DFT results

Mg₂CuNiGe₂ in Ibam, (010) facet, 6.2 Å film
functional: PBEsol
density of states within about 0.2 eV of the Fermi level: 0.680 states/eV per atom

Fe₃Pt in I4/mmm, (100) facet, 3.7 Å film
functional: HSE06
remark: doubtful: the run may have ended in a false, metastable or unconverged electronic or spin state
density of states within about 0.2 eV of the Fermi level: 0.341 states/eV per atom
spin polarisation near the Fermi level: -36.24 %
largest spin moment on one atom: 3.399 μB

Ti₄Ru₅Al in P4/mmm, (101) facet, 6.0 Å film
functional: vdW-DF3-opt1
density of states within about 0.2 eV of the Fermi level: 0.523 states/eV per atom

ReAl₁₂ in Im3̄, (001) facet, 7.5 Å film
functional: PBEsol
remark: doubtful
density of states within about 0.2 eV of the Fermi level: 0.310 states/eV per atom